First-principles data

In4Ga3AlP8 in P-4m2 | DFT (LDA) | calculated E<sub>g</sub>: 0.90 eV